Simulation summary

* hexagonal LiIBr2 (space group P63/mmc, No. 194), uniaxial strain ∥ [1-100]: +2%: DFT-HSE06 theoretical minimum direct band gap 1.780 eV
* orthorhombic La2Sc3P4As (space group Imm2, No. 44), ε_biax = +0.8% in the (010) plane: CHGNet 0.3.0 (machine-learned potential) (remark: without LO-TO splitting) highest-frequency Γ mode without LO–TO splitting 247 cm⁻¹
* orthorhombic Y2HfTi3Ir4 (space group C222, No. 21): DFT-PBEsol density of states N(E) averaged over approximately E_F ± 0.2 eV 0.967 states/eV per atom
* HfTiIr2 (space group Imma): PET-OMat-S (machine-learned potential) formation energy -0.88 eV/atom
* Ti3Te5Se (space group R3): rVV10 a-axis length 6.566 Å, cell parameter along the c axis 19.67 Å, density 5.838 g/cm3, average nearest-neighbor distance 2.698 Å
* orthorhombic Zr4N4At3Br (space group Fmm2, No. 42): rVV10 K_0 42 GPa
* monoclinic GaAl2As2Sb (space group Pm, No. 6): DFT-PBEsol K_0 65 GPa
* tetragonal ordered ZrIn0.5Al0.5 (space group P4/mmm, No. 123): SG4 volume 20.1 Å³ per atom